Simulation summary

RuAgCu2 (P2/m, no. 10) | GGA-PBEsol | DOS within ~0.2 eV of EF 0.457 states/eV per atom | Fermi-surface average of vF 4.753 10⁵ m/s
Fe6Cu3PdNi2 (P4/mmm, no. 123), -0.75% isotropic strain within the (001) plane | GGA-PBEsol | ε⊥ (normal to the (001) plane) 0.880 %
Sr3C (Cmme, no. 67), in the unit cell of Ba3C | HISS | calculated energy gap 0.00 eV
Mg3PbSe2Te2 (Fmm2, no. 42) | HSE | calculated lowest direct band-gap energy E_dir 2.514 eV | direction-averaged hole mass mh (harmonic mean) 0.780 m0
Zr3Ti3Sn2Pb (P-62m) | r2SCAN-L (remark: doubtful: it includes the strain energy of another functional's geometry) | formation energy -0.33 eV atom⁻¹
AuPd2AgSn2 (P3m1), on the lattice of AuPd2NiSn2 | r²SCAN | calculated energy gap 0.00 eV
YAsO4 (I41/amd) | SevenNet-0 (machine-learned potential) | lowest ω_opt(Γ) (< 0 if imaginary) -457.8 cm^-1
CoC4N2H4Br2 (Cmmm, no. 65) | SOGGA11 | highest spin moment of any atom 0.893 Bohr magnetons
La4Au3Zn (Pmm2, no. 25) | HSE | calculated energy gap 0.00 eV
NiAgCu6 (P2/m), at 5 GPa | HSE | volume 12.1 Å3/atom
BaYLiTe3 (P2_1/m, no. 11) | MACE-MPA-0 (machine-learned potential) | volume 34.3 Å3/atom
BiInO3 (Pcca, no. 54) | HSE | calculated energy gap 2.56 eV